DFT results

With r2SCAN+rVV10, we obtain for TaRu₂ (No. 62) a modulus of rigidity (G) of 123 GPa and a Young's modulus of 323 GPa.
With DFT-r2SCAN, we obtain for Sc₅Ge₃ (No. 193) a modulus of rigidity (G) of 73 GPa and a Young's modulus of 172 GPa.
Calculations on Sc₃RhSi₃ (No. 62) with DFT-PBEsol yield a modulus of rigidity (G) of 80 GPa and a Young's modulus of 199 GPa.
Calculations on luzonite-type InGa₃P₄ with r2SCAN+rVV10 yield a modulus of rigidity (G) of 49 GPa and a Young's modulus of 124 GPa.